Calculated properties

When scission of a ring bond in cyclo[CCHCHCHCHCH]*, yielding CHCHCHCCHCH*, on Ru(10-11) is calculated with rev-vdW-DF2, the stretched C–C distance of the dissociating bond in the transition state is 1.96 Å, the magnitude of the imaginary frequency at the transition state in the rigid-slab approximation is 358 1/cm, the net Bader charge of the adsorbate at the transition state is -0.89 e and the ZPE correction to E_a,fwd is -0.09 eV.